DFT results

When Fe$_6$CoPt$_2$Ni [P4mm] (at 7.5 GPa) is calculated with DFT (r2SCAN), the density of states within about 0.2 eV of the Fermi level is 0.608 states/eV per atom, the spin polarisation near the Fermi level is -57.89 % and the largest spin moment on one atom is 3.246 μB.

When Al$_7$Sb$_5$As$_2$ [R3m] (+1% biaxial strain in the (0001) plane) is calculated with DFT-PBEsol, the theoretical smallest direct gap is 0.424 eV.